Q: What does DFT-r2SCAN give for ThCoGa in P-62m, No. 189?
A: The resistivity at room temperature with current parallel to a is 74 uOhm cm and the ρ (I ∥ c) at room temperature is 40 uOhm cm.

Q: What does PBEsol+SOC give for Sc5Sb4Te in I4/m, No. 87?
A: The resistivity at room temperature with current parallel to a is 20 uOhm cm and the ρ (I ∥ c) at room temperature is 19 uOhm cm.

Task: estimate the DFT-r2SCAN result for La2PtAuAl6 in P4mm, No. 99.
Answer: resistivity at room temperature with current parallel to a 24 uOhm cm and ρ (I ∥ c) at room temperature 36 uOhm cm

Task: estimate the DFT-r2SCAN result for ScTeS in Cmcm, No. 63.
Answer: resistivity at room temperature with current parallel to a 190 uOhm cm, resistivity ρb at room temperature 160 uOhm cm and ρ (I ∥ c) at room temperature 14 uOhm cm